Calculated properties

Within HSE06, the (S<sub>O</sub>–Li<sub>i</sub>) defect complex in baddeleyite-type hafnium dioxide (remark: a level of S_O–Li_i may be missing) is found to have a metastable transition level (4+/3+) above E<sub>v</sub> of 0.69 eV, a metastable transition level (4+/3+) below E<sub>c</sub> of 4.99 eV, a metastable triple donor level (3+/2+) above E<sub>v</sub> of 2.38 eV, a metastable triple donor level (3+/2+) below E<sub>c</sub> of 3.31 eV, a metastable double donor level (2+/+) above E<sub>v</sub> of 1.34 eV and a metastable double donor level (2+/+) below E<sub>c</sub> of 4.34 eV. Within HSE06, the (Zn<sub>Al</sub>–Cu<sub>i</sub>) defect complex in corundum (aluminium oxide) (remark: Zn_Al–Cu_i can rearrange into a lower defect) is found to have a metastable acceptor level (0/-) above E<sub>v</sub> of 7.65 eV and a metastable acceptor level (0/-) below E<sub>c</sub> of 0.45 eV. A vacancy of O next to interstitial H in monoclinic ZrO2 (P21/c) was studied in r2SCAN (remark: the atom fills the vacancy), where its metastable double donor level (2+/+) above E<sub>v</sub> equals 0.46 eV.